Simulation summary

| Crystal | Case | Theory | Remark | Gallium-69 contact hyperfine constant [MHz] | ⁶⁹Ga anisotropic hyperfine parameter b (A∥ = a + 2b) [MHz] |
|---|---|---|---|---|---|
| GaN | N$_\text{i}$, charge 0, spin 1/2, about Cs symmetry, nucleus: Ga with 4 N at 1.92 to 1.95 Å, 4.56 Å from the atom with the most spin, mean of 2 alike | r²SCAN on HSE06 geometries | the isotropic part lacks core polarization; in a test radical the isotropic part was over 25% off the all-electron value | 10.3 | 1.26 |